Computed values

LaOI (P4/nmm) by PBE+D3(BJ) (remark: doubtful) -> conduction-band effective mass 0.80 m_0
W₄ZrN₅ (I4/m, No. 87) by DFT-r2SCAN (remark: doubtful) -> N(E) within ~0.2 eV of E_F 0.336 states/eV per atom
GaAl4 (I4/mmm) by DFT-PBE (remark: doubtful) -> N(E) within ~0.2 eV of E_F 0.398 states/eV per atom
SnHfS₄ (Cmmm, No. 65) by DFT-PBEsol -> ρ 5.235 g/cm3, mean distance to the closest neighbouring atom 2.498 Å, lattice parameter a 8.452 Å, lattice parameter b 8.590 Å, lattice constant c 3.717 Å, average distance from the S site to its 3 nearest neighbors 2.529 Å
ThSi (P63/mmc), started as wurtzite by DFT-PBEsol -> enthalpy of formation -0.10 eV/atom; vs measured: ThSi (Pnma): formation enthalpy = -126 kJ/mol (298 K)
Ir₂MgO₄ (Fd3̄m, No. 227), +3% equibiaxial strain in (001) by DFT-PBE -> directionally averaged hole effective mass (harmonic mean) 3.522 m_0, strain energy 10.56 meV per atom, average in-plane stress (tensile positive) 4.641 GPa
PbBrI (P3m1, No. 156), +1.6% equibiaxial strain in (0001) by rev-vdW-DF2 (remark: without LO-TO splitting) -> highest-frequency Γ mode without LO–TO splitting 111 cm^-1
Ti₂YLaO₆ (P4/mmm, No. 123) by DFT-PBE -> ρ 5.782 g/cm3, mean distance to the closest neighbouring atom 2.120 Å, lattice parameter a 5.550 Å, lattice constant c 3.912 Å, average distance from the Ti site to its 6 nearest neighbors 1.960 Å